Computed values

According to BLYP+D3, Li₄ZnCdGe₂S₈ (Amm2) has a m_e* of 0.30 m_e.

At the LDA level, Sn₃S₄Se₂ (C2/m) (remark: doubtful) shows a m_e* of 0.38 m_e.

At the PBEsol level, La₂NiTiO₆ (R3̄) (remark: not the ground state; doubtful) shows a m_e* of 1.01 m_e.

At the SCAN+rVV10 level, Al₄InP₂Sb₃ (Imm2) shows a m_e* of 0.39 m_e.

At the r2SCAN level, RbNa₂H₃ (Immm) shows a m_e* of 0.68 m_e.

At the PBEsol+D3(BJ) level, SbSeCl (P21/m) shows a m_e* of 0.29 m_e.

According to r2SCAN, Ca₃MoO₆ (R3̄) has a m_e* of 1.83 m_e.

At the rMS-RPBEl level, ordered Hf₀.₂₅Zr₀.₇₅O₂ (Pm) shows a m_e* of 1.08 m_e.

According to PBEsol, CaO3 (Aea2) has a m_e* of 1.41 m_e.

According to HSEsol, PdPtF₈ (Imm2) has a m_e* of 2.66 m_e.

According to r2SCAN, KSr₂BiO₅ (Immm) has a m_e* of 0.58 m_e.

At the PBEsol level, ordered Zn₀.₃₇₅Cd₀.₆₂₅S (Pm) shows a m_e* of 0.13 m_e.

According to rSCAN, Rb2GeClBr3 (Immm) has a m_e* of 0.18 m_e.

According to rev-vdW-DF2, In₂SeS₄ (C2/m) has a m_e* of 0.29 m_e.

According to r2SCAN, CaY2O4 (Cmcm) has a m_e* of 0.80 m_e.

At the AM05 level, CsRbCd₂P₂ (C2/m) shows a m_e* of 0.04 m_e.